First-principles data

compound; functional; remark; result
interface of NaTaO3 with AgTaO3, coherently strained to (001)-oriented LaGaO3; a dielectric-dependent hybrid with spin–orbit coupling; this method failed a lab check: barrier for electrons; conduction band offset ΔE_c (positive if lower in NaTaO3) -0.280 eV
Mg0.125Zn0.875O/Cd0.1875Zn0.8125O on Mg0.1875Zn0.8125O(10−10); HSE06 with spin–orbit coupling; -; "conduction band offset ΔE_c (positive if lower in Mg0.125Zn0.875O) -0.582 eV; calculated band gap E_g of Mg0.125Zn0.875O 2.74 eV; calculated band gap E_g of Cd0.1875Zn0.8125O 1.95 eV"
interface of NaSbO3 with PbGeO3, coherently strained to (001)-oriented NaSbO3; a dielectric-dependent hybrid with spin–orbit coupling; this method failed a lab check: barrier for electrons; conduction band offset ΔE_c (positive if lower in NaSbO3) -1.22 eV
interface of GaSb0.375As0.625 with In0.375Al0.125Ga0.5As, coherently strained to (001)-oriented In0.375Al0.625As; HSE06 with spin–orbit coupling; -; "conduction band offset ΔE_c (positive if lower in GaSb0.375As0.625) -0.193 eV; valence band offset ΔE_v (positive if lower in In0.375Al0.125Ga0.5As) 0.398 eV; calculated band gap E_g of GaSb0.375As0.625 0.766 eV; calculated band gap E_g of In0.375Al0.125Ga0.5As 0.971 eV"
AgNbO3/SrHf0.25Sn0.75O3 on GdScO3(001); a dielectric-dependent hybrid with spin–orbit coupling; this method failed a lab check: barrier for electrons; conduction band offset ΔE_c (positive if lower in AgNbO3) 1.88 eV
interface of PbTiO3 with NaSbO3, coherently strained to (001)-oriented NaNbO3; a dielectric-dependent hybrid with spin–orbit coupling; this method failed a lab check: barrier for electrons; conduction band offset ΔE_c (positive if lower in PbTiO3) -0.960 eV
GaAs0.5Sb0.5/In0.25Al0.75As on In0.0625Ga0.9375As(001); HSE06 with spin–orbit coupling; -; "conduction band offset ΔE_c (positive if lower in GaAs0.5Sb0.5) 0.00949 eV; valence band offset ΔE_v (positive if lower in In0.25Al0.75As) 0.963 eV; calculated band gap E_g of GaAs0.5Sb0.5 0.861 eV; calculated band gap E_g of In0.25Al0.75As 1.83 eV"
interface of NaSbO3 with BiGaO3, coherently strained to (001)-oriented NdGaO3; a dielectric-dependent hybrid with spin–orbit coupling; this method failed a lab check: barrier for electrons; conduction band offset ΔE_c (positive if lower in NaSbO3) 1.54 eV